* cubic BN (F-43m) with Ge at 3.12% of the N positions and a dopant density of 2.7 × 10²¹ /cm³, ordered neutral dopants, r2SCAN lattice parameters of the pristine host, site symmetry 3m, spin-orbit coupling neglected: LAK on r²SCAN geometries (remark: not checked against measurements; another form is close in energy, and other methods may prefer it) shift on doping of the fourth-lowest level into which the valence band edge splits (majority spin) 1.825 eV, spectral weight of the fourth-lowest level into which the valence band edge splits (majority spin) 15 %
* bulk Ge (Fd-3m) containing O_Ge defects at a site fraction of 1.56% (6.8×10²⁰ cm⁻³), periodic array of neutral dopants, at the undoped r2SCAN lattice, site symmetry mm2, no spin-orbit coupling, conduction band edge taken at L: HSE06 on r²SCAN geometries (remark: not checked against measurements; another form is close in energy, and other methods may prefer it) shift on doping of the fourth-lowest level into which the valence band edge splits 0.584 eV, spectral weight of the fourth-lowest level into which the valence band edge splits 15 %